Computed values

## amorphous InGaZnO4 (a-InGaZnO4), O atom (bonded to 1 In, 1 Ga and 1 Zn; 3.74 Å from the defect) at an O vacancy (charge +2; the missing O was bonded to 1 In and 3 Zn; nearest metals Zn at 2.2 Å, In at 2.2 Å, Zn at 2.4 Å, Zn at 2.5 Å and Zn at 3.3 Å)
DFT (r2SCAN) results
remark: not checked against measurements; a learned potential made the glass; without the cell's charged background, about 0.2 eV higher per unit of positive charge; with the core hole its sign may differ
initial-state O 1s binding-energy shift (relative to its element's mean in the defect-free film): -0.04 eV
initial-state O 1s binding-energy shift (relative to the same atom without the defect): 0.21 eV